DFT results

Formula	Space group	System	Functional	Remark	Result
Pt2SSe3	P2/m, No. 10	under uniaxial strain of -4.5% in the [010] direction, other dimensions fixed	PBE+D3(BJ)	-	total energy per atom referenced to zero strain 25.60 meV per atom; uniaxial stress σ (positive in tension) -9.731 GPa
Ba2O6TiZr	P4mm, No. 99	(110) in-plane biaxial strain of +3%	PBE	doubtful	total energy per atom referenced to zero strain 17.68 meV per atom
CN4Zr5	C2/m, No. 12	+3% biaxial (001) strain at constant perpendicular cell length	MACE-MPA-0 (machine-learned potential)	-	total energy per atom referenced to zero strain 37.93 meV per atom; mean in-plane stress σ_∥ (positive = tensile) 15.01 GPa
MoGeSi	I4mm	-1% biaxial strain in the (001) plane	PET-MAD-S 1.6 (machine-learned potential)	-	total energy per atom referenced to zero strain 3.722 meV per atom; mean in-plane stress σ_∥ (positive = tensile) -4.215 GPa